First-principles data

At the r²SCAN on HSE06 geometries level, a substitutional Y impurity at the Al site in AlN (charge +1, spin 1/2, about Cs symmetry, nucleus: N with 4 Al at 1.85 to 1.91 Å, 2.78 Å from the atom with the most spin, mean of 2 alike) (remark: in a test radical the isotropic part was over 25% off the all-electron value) shows an isotropic hyperfine parameter A_iso of ¹⁴N of 4.09 MHz and a dipolar hyperfine coupling T of ¹⁴N (A∥ = A_iso + 2T) of 4.00 MHz.